DFT results

[r2SCAN with spin–orbit coupling] TlSbP₂S₆ (P2₁): undoped Seebeck coefficient (best conducting, 900 K) = -207 μV/K, undoped Seebeck coefficient (second, 900 K) = 285 μV/K, undoped Seebeck coefficient (third, 900 K) = -51 μV/K
[r2SCAN with spin–orbit coupling] Ti₂InC MAX phase (remark: The undoped crystal's own electrons and holes change the coefficient by 10 μV/K or more up to 10²¹ per cm³ at 300 K, up to 10²¹ at 600 K and up to 10²¹ at 900 K, and the second set's often at heavier doping and lower temperature too. Those values hang on the overlap, and on giving electrons and holes the same relaxation time. r2SCAN can close a real gap. HSE06 gives these bands no gap): undoped Seebeck coefficient (c, 300 K) = -6 μV/K
[HSE06 with spin–orbit coupling] open-framework silicon (Si24): undoped Seebeck coefficient (c, 900 K) = 2 μV/K
[HSE06 with spin–orbit coupling] AgIn₃As₂S₂ (P-4m2): undoped Seebeck coefficient (600 K) = -444 μV/K, undoped Seebeck coefficient (900 K) = -296 μV/K
[r2SCAN with spin–orbit coupling] LaCuSi (P63/mmc) (remark: The undoped crystal's own electrons and holes change the coefficient by 10 μV/K or more up to 10²¹ per cm³ at 300 K, up to 10²¹ at 600 K and up to 10²¹ at 900 K, and the second set's often at heavier doping and lower temperature too. Those values, of which some even have their sign reversed, hang on the overlap, and on giving electrons and holes the same relaxation time. r2SCAN can close a real gap. HSE06 gives these bands no gap): undoped Seebeck coefficient (a, 300 K) = -8 μV/K, undoped Seebeck coefficient (a, 600 K) = -12 μV/K, undoped Seebeck coefficient (a, 900 K) = -12 μV/K, undoped Seebeck coefficient (c, 600 K) = -35 μV/K
[r2SCAN with spin–orbit coupling] Bi2Sb2Te3Se3 (R3m) (remark: The undoped crystal's own electrons and holes change the coefficient by 10 μV/K or more up to 10¹⁹ per cm³ at 300 K, up to 10²⁰ at 600 K and up to 10²⁰ at 900 K, and the second set's often at heavier doping and lower temperature too. Those values hang on the gap, and on giving electrons and holes the same relaxation time. r2SCAN usually makes a gap too narrow. HSE06 gives these bands a gap of 0.06 eV): undoped Seebeck coefficient (300 K) = 38 μV/K, undoped Seebeck coefficient (600 K) = 53 μV/K, undoped Seebeck coefficient (900 K) = 33 μV/K
[r2SCAN with spin–orbit coupling] CaBiO₃ (P2₁/c) (remark: The undoped crystal's own electrons and holes change the coefficient by 10 μV/K or more up to 10¹⁹ per cm³ at 900 K, and the second set's often at heavier doping and lower temperature too. Those values hang on the gap, and on giving electrons and holes the same relaxation time. r2SCAN usually makes a gap too narrow. HSE06 gives these bands a gap of 1.44 eV): undoped Seebeck coefficient (best conducting, 600 K) = -26 μV/K
[r2SCAN with spin–orbit coupling] sodium arsenide (Na₃As) (P6₃/mmc) (remark: The undoped crystal's own electrons and holes change the coefficient by 10 μV/K or more up to 10¹⁸ per cm³ at 600 K and up to 10¹⁹ at 900 K, and the second set's often at heavier doping and lower temperature too. Those values, of which some even have their sign reversed, hang on the gap, and on giving electrons and holes the same relaxation time. r2SCAN usually makes a gap too narrow. HSE06 gives these bands a gap of 0.66 eV): undoped Seebeck coefficient (300 K) = -884 μV/K
[HSE06 with spin–orbit coupling] SrSnP (P4/nmm): undoped Seebeck coefficient (600 K) = -4 μV/K, undoped Seebeck coefficient (900 K) = -7 μV/K
[r2SCAN with spin–orbit coupling] titanium niobium oxide (TiNb₂O₇) (Cm) (remark: The holes are so heavy that they may hop rather than move in bands, which the calculation assumes): undoped Seebeck coefficient (best conducting, 900 K) = -724 μV/K, undoped Seebeck coefficient (second, 900 K) = -1083 μV/K, undoped Seebeck coefficient (third, 900 K) = -1055 μV/K
[r2SCAN with spin–orbit coupling] SrAgScTe₃ (P2₁/m) (remark: The undoped crystal's own electrons and holes change the coefficient by 10 μV/K or more up to 10¹⁸ per cm³ at 600 K and up to 10¹⁹ at 900 K, and the second set's often at heavier doping and lower temperature too. Those values hang on the gap, and on giving electrons and holes the same relaxation time. r2SCAN usually makes a gap too narrow. HSE06 gives these bands a gap of 0.81 eV): undoped Seebeck coefficient (300 K) = 83 μV/K, undoped Seebeck coefficient (600 K) = 9 μV/K, undoped Seebeck coefficient (900 K) = -7 μV/K
[HSE06 with spin–orbit coupling] CdIn₄P₄Se (R3m): undoped Seebeck coefficient (a, 600 K) = -719 μV/K, undoped Seebeck coefficient (c, 600 K) = -1022 μV/K
[HSE06 with spin–orbit coupling] Ge₃Si₁₃ (P1): undoped Seebeck coefficient (900 K) = -23 μV/K
[HSE06 with spin–orbit coupling] Cd₅OS₄ (I-4m2): undoped Seebeck coefficient (900 K) = -759 μV/K
[r2SCAN with spin–orbit coupling] KSmTe₂ (R-3m): undoped Seebeck coefficient (600 K) = -14 μV/K
[r2SCAN with spin–orbit coupling] hexagonal GeSb4Te7 (P-3m1) (remark: The undoped crystal's own electrons and holes change the coefficient by 10 μV/K or more up to 10¹⁸ per cm³ at 300 K, up to 10¹⁹ at 600 K and up to 10²⁰ at 900 K, and the second set's often at heavier doping and lower temperature too. Those values hang on the gap, and on giving electrons and holes the same relaxation time. r2SCAN usually makes a gap too narrow. HSE06 gives these bands a gap of 0.10 eV): undoped Seebeck coefficient (a, 600 K) = 46 μV/K, undoped Seebeck coefficient (a, 900 K) = 39 μV/K, undoped Seebeck coefficient (c, 600 K) = 269 μV/K
[HSE06 with spin–orbit coupling] ZnInON (Pmc21): undoped Seebeck coefficient (a, 600 K) = -312 μV/K, undoped Seebeck coefficient (a, 900 K) = -200 μV/K, undoped Seebeck coefficient (b, 600 K) = -887 μV/K, undoped Seebeck coefficient (b, 900 K) = -581 μV/K, undoped Seebeck coefficient (c, 600 K) = -848 μV/K, undoped Seebeck coefficient (c, 900 K) = -570 μV/K
[HSE06 with spin–orbit coupling] Zn₄InAs₃ (R-3m): undoped Seebeck coefficient (a, 300 K) = -8 μV/K
[HSE06 with spin–orbit coupling] SnTa₃S₆ (P6₃/mcm): undoped Seebeck coefficient (c, 300 K) = 4 μV/K
[HSE06 with spin–orbit coupling] Be₂Ge₂As₃P (C2): undoped Seebeck coefficient (second, 600 K) = -4 μV/K, undoped Seebeck coefficient (second, 900 K) = 9 μV/K, undoped Seebeck coefficient (third, 600 K) = 102 μV/K
[r2SCAN with spin–orbit coupling] Ba₃P₁₄ (P2₁/c): undoped Seebeck coefficient (900 K) = -592 μV/K
[r2SCAN with spin–orbit coupling] barium copper sulfur fluoride (BaCuSF) (P4/nmm): undoped Seebeck coefficient (a, 900 K) = -534 μV/K, undoped Seebeck coefficient (c, 900 K) = -1119 μV/K
[HSE06 with spin–orbit coupling] HfGeTe₄ (Cmc2₁): undoped Seebeck coefficient (300 K) = 24 μV/K, undoped Seebeck coefficient (600 K) = -6 μV/K, undoped Seebeck coefficient (900 K) = -4 μV/K
[r2SCAN with spin–orbit coupling] InAl₄Sb₅ (Imm2): undoped Seebeck coefficient (a, 600 K) = 68 μV/K